DFT results

Q: What does r²SCAN+rVV10 give for InGe<sub>3</sub>Bi (space group P2<sub>1</sub>/m, monoclinic)?
A: The magnetic moment per atom is 0.0 μ_B/atom.

Task: estimate the r²SCAN+rVV10 result for CdHgAsCl (space group Pmma, orthorhombic).
Answer: magnetic moment per atom 0.0 μ_B/atom

Q: What does rev-vdW-DF2 give for In<sub>2</sub>YTe<sub>4</sub> (space group R-3m, rhombohedral)?
A: The magnetic moment per atom is 0.0 μ_B/atom.

Task: estimate the r²SCAN+rVV10 result for Bi<sub>3</sub>Sn<sub>5</sub>Zr<sub>10</sub> (space group P-62m, hexagonal).
Answer: magnetic moment per atom 0.0 μ_B/atom

Task: estimate the r²SCAN+rVV10 result for Cu<sub>2</sub>Ti<sub>3</sub> (space group I4/mmm, tetragonal).
Answer: magnetic moment per atom 0.0 μ_B/atom

Q: What does r²SCAN+rVV10 give for Be<sub>2</sub>SrAs<sub>2</sub> (space group I4/mmm, tetragonal)?
A: The magnetic moment per atom is 0.0 μ_B/atom.

Task: estimate the PBE0 result for VMg<sub>4</sub>Ca<sub>7</sub>O<sub>12</sub> (space group P3m1, trigonal).
Answer: magnetic moment per atom 0.0 μ_B/atom

Q: What does r²SCAN+rVV10 give for AlZnSbTe (space group P3m1, trigonal)?
A: The magnetic moment per atom is 0.0 μ_B/atom.

Q: What does r2SCAN meta-GGA give for PdFe<sub>5</sub> (space group Cmmm, orthorhombic)?
A: The magnetic moment per atom is 2.4 μ_B/atom.

Q: What does DFT (PBEsol) give for HfNb4Sb4 (space group I4/m)?
A: The magnetic moment per atom is 0.0 μ_B/atom.

Task: estimate the r²SCAN+rVV10 result for GaCu<sub>2</sub>Y<sub>3</sub> (space group P-3m1, trigonal).
Answer: magnetic moment per atom 0.0 μ_B/atom

Task: estimate the HSEsol result for CdMgSeS (space group P3m1, trigonal).
Answer: magnetic moment per atom 0.0 μ_B/atom

Q: What does r2SCAN meta-GGA give for Co<sub>12</sub>GdB<sub>6</sub> (space group R-3m, rhombohedral)?
A: The magnetic moment per atom is 0.1 μ_B/atom.
When Co12GdB6 (R-3m) is measured, the saturation moment per atom is 0.0716 μB (4 K, at 2 T).

Q: What does r²SCAN+rVV10 give for SnCd<sub>2</sub>GeP<sub>4</sub> (space group I-4, tetragonal)?
A: The magnetic moment per atom is 0.0 μ_B/atom.

Q: What does r2SCAN meta-GGA give for Nd<sub>5</sub>AsS<sub>4</sub> (space group I4/mmm, tetragonal) (remark: 4f moments left out)?
A: The magnetic moment per atom is 0.0 μ_B/atom.

Q: What does r²SCAN+rVV10 give for HfZr2N4 (space group Pnma)?
A: The magnetic moment per atom is 0.0 μ_B/atom.

Task: estimate the r2SCAN meta-GGA result for GaCo<sub>8</sub> (space group I4/mmm, tetragonal).
Answer: magnetic moment per atom 1.6 μ_B/atom

Q: What does r2SCAN meta-GGA give for RbLiZn2O3 (space group P42/mnm)?
A: The magnetic moment per atom is 0.0 μ_B/atom.

Task: estimate the r²SCAN0 result for RuBi<sub>7</sub>Ag<sub>8</sub>F<sub>32</sub> (space group I4/mmm, tetragonal) (remark: the magnetic order is undecided).
Answer: magnetic moment per atom 0.1 μ_B/atom

Task: estimate the HSE06 hybrid DFT result for MgB<sub>2</sub>O<sub>4</sub> (magnesium metaborate) (space group Pbcn, orthorhombic).
Answer: magnetic moment per atom 0.0 μ_B/atom

Task: estimate the r2SCAN meta-GGA result for OsTe<sub>2</sub> (osmium ditelluride) (space group Pnnm, orthorhombic).
Answer: magnetic moment per atom 0.0 μ_B/atom

Q: What does r²SCAN+rVV10 give for PdBaS<sub>2</sub> (space group Cmcm, orthorhombic)?
A: The magnetic moment per atom is 0.0 μ_B/atom.

Task: estimate the r2SCAN meta-GGA result for Sr16LuSc15O40 (space group Cm).
Answer: magnetic moment per atom 0.0 μ_B/atom

Task: estimate the HSE06 hybrid DFT result for Pr<sub>2</sub>Ti<sub>2</sub>O<sub>7</sub> (praseodymium titanate) (space group P2<sub>1</sub>, monoclinic) (remark: 4f moments left out).
Answer: magnetic moment per atom 0.0 μ_B/atom

Task: estimate the optB86b-vdW result for TiTeSe (space group P3m1).
Answer: magnetic moment per atom 0.0 μ_B/atom

Q: What does DFT (PBEsol) give for V<sub>2</sub>Nb<sub>5</sub> (space group I4/mmm, tetragonal)?
A: The magnetic moment per atom is 0.0 μ_B/atom.

Task: estimate the r2SCAN meta-GGA result for Ca3CoMnO6 (space group R-3c).
Answer: magnetic moment per atom 0.0 μ_B/atom

Task: estimate the r²SCAN+rVV10 result for TaZn<sub>2</sub>N<sub>3</sub> (space group Pmc2<sub>1</sub>, orthorhombic).
Answer: magnetic moment per atom 0.0 μ_B/atom

Q: What does r²SCAN+rVV10 give for ScAgTe<sub>2</sub> (space group P-3m1, trigonal)?
A: The magnetic moment per atom is 0.0 μ_B/atom.

Q: What does PBE0 give for Sr<sub>3</sub>PrMg<sub>8</sub>P<sub>8</sub>O<sub>32</sub> (space group P3, trigonal) (remark: 4f moments left out; the magnetic order is undecided)?
A: The magnetic moment per atom is 0.0 μ_B/atom.

Task: estimate the r2SCAN meta-GGA result for Rh<sub>2</sub>Ca<sub>3</sub>Sb<sub>3</sub> (space group Cmcm, orthorhombic).
Answer: magnetic moment per atom 0.0 μ_B/atom

Task: estimate the r2SCAN meta-GGA result for YBCO-247 (Ba4Y2Cu7O15).
Answer: magnetic moment per atom 0.0 μ_B/atom